Compound & Case & Theory & Remark & ⁴⁷Ti isotropic hyperfine coupling constant [MHz] & ⁴⁷Ti anisotropic hyperfine coupling b (A∥ = a + 2b) [MHz] \\
\hline
rutile titanium dioxide & vanadium substitutional on Ti, charge 0, spin 1/2, about C2v symmetry, nucleus: Ti with 6 O at 1.90 to 2.01 Å, 2.92 Å from the atom with the most spin, mean of 2 alike & DD-PBE0 on HSE06 geometries & hardly checked against measurements for such a metal; its structure isn't quite that of the measured centre & -5.60 & 0.14 \\
antiferrodistortive strontium titanate & Tc substitutional on Ti, charge -1, spin 1, about C2h symmetry, nucleus: Ti with 6 O at 1.92 to 1.99 Å, 3.9 Å from the atom with the most spin, mean of 2 alike & r2SCAN on HSE06 geometries & hardly checked against measurements for such a metal; some of the distortion may be the host's own; in a test radical the isotropic part was over 25% off the all-electron value & 1.00 & -0.22 \\